First-principles data

Formula; Space group; Functional; Density of states within about 0.4 eV of the Fermi level [states/eV per atom]
Mo2C; Pbcn; PBE; 0.584